crystal  system  theory  remark  result
gas-phase dissociative ionization e⁻ + ZnMe(CH2Ph) → Zn(CH2Ph)⁺ + CH3 + 2 e⁻  -  B2GP-PLYP-D3(BJ)//ωB97X-D3(BJ)  not checked against measurements  thermochemical reaction threshold ΔE(0 K) 9.62 eV
amorphous SiO₂ with 4.1 OH/nm²  (cyclopentadienyl)tris(dimethylamido)hafnium adsorbed on a full inhibitor layer of benzotriazole (bound by benzotriazole + OH* → C6H4N3* + H2O; 2.1 per nm²), less one molecule per cell,, 1.45 nm² cell  HSE06-D3(BJ)//r2SCAN+rVV10  not checked against measurements; one patch of a glass that a learned potential made; the reference layer relaxed to a lower form; the slab has a lower form  E_ads of the molecule (negative = bound) -1.01 eV
Pca2₁ Hf₀.₅Zr₀.₅O₂ with 3.12% Ca on cation sites, compensated by vacancies on 1.56% of O sites  (111) film at +3% biaxial strain, one quasi-random Zr16Hf15CaO63 cell, single domain, axis 1 the long one and 3 along the polarization as counted from fluorite  r2SCAN  not checked against measurements  stiffness matrix element C44 68 GPa; stiffness matrix element C55 25 GPa; stiffness matrix element C66 74 GPa
bare W(110)  (cyclopentadienyl)tris(dimethylamido)hafnium adsorbed on a full inhibitor layer of C6H6 (bound by C6H6 → C6H5* + ½ H2; 2.7 per nm²), less one molecule per cell,, 1.48 nm² cell  transition-state theory on rev-vdW-DF2//r2SCAN+rVV10  not checked against measurements; with estimated vibrations  Arrhenius activation energy Ea,des for desorption of the intact molecule, T = 250 °C 1.86 eV; common logarithm of k_des in s⁻¹ for the molecularly adsorbed species leaving intact at 150 °C 1.9; common logarithm of k_des in s⁻¹ for the molecularly adsorbed species leaving intact at 250 °C 6.1; common logarithm of k_des in s⁻¹ for the molecularly adsorbed species leaving intact at 350 °C 9.0
hydroxylated monoclinic ZrO2(-111), with 4.5 bridging OH per nm²  Mo(CO)6 adsorbed, 1.33 nm² cell, gas at 10 Pa  transition-state theory on r2SCAN+rVV10  not checked against measurements  log10 θeq of the intact molecule at 250 °C, neglecting reactions -7.0
anatase TiO2 with 4 Ce for Ti in 8 formula units  one quasi-random cell, stress-free  HSE06 on r2SCAN+rVV10 geometries  the same calculation in r2SCAN+rVV10 missed its lab check; the rutile cell is partly reconstructed; the anatase cell is probably only metastable; the anatase cell is partly reconstructed; these methods wrongly put other TiO2 phases below rutile  energy with the rutile phase taken as zero -1.0 meV per formula unit
the gas-phase reaction Mo(EtCp)(CO)2(NO) + H2 → MoH(CO)2(NO) + EtCpH  -  ωB97M(2)//PBE0-D3(BJ)  not checked against measurements; the saddle lies below the separated products; oxidative addition wasn't searched  enthalpy of activation at 298 K (one step, relative to separated reactants) 255.7 kJ mol⁻¹
the aqueous cleavage of the Si-Si bond of SiH(SiH3)2-SiH3 (a cluster model of silicon) by H2F3⁻  3 further explicit waters, etchant at 1 mol/L, an alternative to the lowest path found, direct path with no adduct  ωB97M-V/C-PCM//B3LYP-D4  this method missed its lab check  Gibbs free energy barrier at 25 °C (largest rise from the reactants or any preceding minimum) 123.6 kJ mol⁻¹
amorphous InGaZnO4 of low density (5.24 g/cm³)  H that isn't a hydroxyl's at an O vacancy holding one H (charge 0; with one electron trapped on metals)  r2SCAN  not checked against measurements; a learned potential made the glass; such forms are almost never the stable ones; some sites may ionize in a larger cell; some sites aren't minima in HSE06  ¹H hyperfine Fermi contact term (14-site average) 55 MHz; ¹H isotropic hyperfine coupling a_iso (lowest of 14 sites) 5 MHz; maximum isotropic hfc constant for ¹H (14 sites) 149 MHz; SD (1σ) of ¹H a_iso over 14 sites 45 MHz
(0001)-oriented wurtzite Al₀.₆₇Sc₀.₃₃N between short-circuited titanium-terminated TiN(111) electrodes  16 cation planes thick, ordered alloy with zigzag chains of the rarer cation, rock-salt TiN strained to fit the film, abrupt single-domain model  r2SCAN+rVV10  not checked against measurements  minimum principal strain of the electrode matched to the film (tensile positive) -5.6 %; first principal strain ε1 of the electrode lattice-matched to the film (tension positive) -5.1 %
the gas-phase reaction Zr(NMe2)3(NEtMe) → Zr(NHMe)(NMe2)3 + C2H4  -  transition-state theory on ωB97M-V//PBE0-D3(BJ)  not checked against measurements  log10 of the first-order rate coefficient at the high-pressure limit, in s⁻¹, at 200 °C -17.3; log10 of the first-order rate coefficient at the high-pressure limit, in s⁻¹, at 300 °C -12.0; log10 of the first-order rate coefficient at the high-pressure limit, in s⁻¹, at 400 °C -8.2
pristine Cu(111)  tetrakis(dimethylamido)hafnium adsorbed on a full inhibitor layer of pivalic acid (bound by tBuCOOH → C5H9O2* + ½ H2; 3.4 per nm²), less one molecule per cell,, 1.48 nm² cell, gas at 10 Pa  transition-state theory on optB88-vdW//r2SCAN+rVV10  not checked against measurements; the inhibitors move aside, over an unknown barrier; with estimated vibrations  log10 θeq of the intact molecule at 250 °C, neglecting reactions -6.6